LiRuIn₂ in Fm3̄m, (331) face
functional: PBEsol
work function Φ: 4.05 eV